First-principles data

Q: What does LDA give for the (110) surface of MgLiSn [F-43m] (4.5 Å film)?
A: The vacuum work function is 3.11 eV.

Task: estimate the LDA result for O₂Sn [P3₂21, #154].
Answer: formation energy per atom -1.47 eV per atom
Experiment gives O2Sn (tetragonal, P42/mnm) a formation enthalpy of -581 kJ/mol, or -2.01 eV/atom (293 K).

Task: estimate the PBEsol result for a Hg_In center (next to 3 As and 1 P) in As₃In₅P₂ [Cm, #8] (substitution level 1/15) (remark: doubtful: it includes the strain energy of another functional's geometry).
Answer: substitution energy E_sub 1.12 eV

Task: estimate the SevenNet-0 (machine-learned potential) result for Ge₂O₆Sn [C2, #5].
Answer: volume per atom 15.6 Å³/atom

Q: What does PET-OMat-S (machine-learned potential) give for a S_P center in CuAu-type GaInP₂ (substitution level 1/16)?
A: The substitution energy E_sub is -0.30 eV.

Task: estimate the PBE result for the (11-20) surface of HfZrNi2Sn2 [R3m] (8.7 Å film).
Answer: average nearest-neighbor distance 2.561 Å, geometric slab thickness excluding atomic radii 6.915 Å and min. internuclear distance 2.486 Å

Task: estimate the LAK result for Si₆Ti₂W [C222, #21].
Answer: theoretical electronic band gap 0.00 eV

Task: estimate the PBEsol result for the (110) surface of B2 NiAl [Pm-3m] (12.3 Å film).
Answer: N(E) within ~0.2 eV of EF 0.492 states/eV per atom